First-principles data

r²SCAN gives Pt migration by the vacancy mechanism in Ti2AlN (P63/mmc) (on Al's site, paired with a vacancy of Al) a net atomic charge of Pt from Bader analysis, lowest-energy state of -2.69 e, a magnetic moment of Pt in the lowest-energy state of 0.03 μ_B, a ΔV_rel (ground state) of -1.0 Å3, a shortest Pt-Ti distance in the lowest-energy state of 2.80 Å and a shortest Pt-Al distance in the lowest-energy state of 2.83 Å.

r2SCAN on r2SCAN+rVV10 geometries gives a surface Pt atom (bonded to 9 Pt, and to Cl of the adsorbate; level with the adsorbate-free surface's top heavy atom; one of 5 alike) beside the adsorbed product of the step MoOCl4 → MoOCl3* + Cl* on bare Pt(111) surface (adsorption density 0.94 nm⁻²) (remark: the program warned about the relaxation's electronic state; the product may have lower forms) a net Bader charge of the platinum atom in the ground state of 0.06 e, a Bader charge on Pt in the core-hole state, including the charge of the hole of 0.10 e and a max–min spread in initial-state Pt 4f7/2 chemical shifts among like atoms of 0.33 eV.

r²SCAN predicts that platinum diffusing by the vacancy mechanism in ruthenium silicide (RuSi) (Pm-3m) (substitutional on the Si site, paired with V_Si) has a Bader atomic charge of platinum in the transition-state configuration of -1.77 e, a m_Pt at the TS of 0 μ_B, a saddle-point relaxation volume of 6.6 Å3, a closest Pt-Si contact in the saddle-point configuration of 2.27 Å and a closest Pt-Ru contact in the saddle-point configuration of 2.59 Å.